| formula | symmetry | theory | result |
|---|---|---|---|
| La<sub>2</sub>MoO<sub>4</sub>(SeO<sub>3</sub>)<sub>2</sub> | P-1, #2 | r2SCAN | mean Bader basin volume V<sub>Bader</sub> of La 18.1 Å³; mean Bader basin volume V<sub>Bader</sub> of Mo 10.6 Å³; mean Bader basin volume V<sub>Bader</sub> of Se 14.9 Å³; mean Bader basin volume V<sub>Bader</sub> of O 15.3 Å³ |
| Cu<sub>15</sub>Ge<sub>4</sub> | I-43d, #220 | r2SCAN | mean Bader basin volume V<sub>Bader</sub> of Cu 11.7 Å³; mean Bader basin volume V<sub>Bader</sub> of Ge 14.6 Å³ |
| ReBrCl6 | C2/c | r2SCAN+rVV10 | minimum rhenium–chlorine bond distance d<sub>min</sub> 2.28 Å; minimum bromine–chlorine bond distance d<sub>min</sub> 2.41 Å |
| HfGa | I4<sub>1</sub>/amd, #141 | r2SCAN | DOS at the Fermi level (SOC included) 0.40 per eV per atom |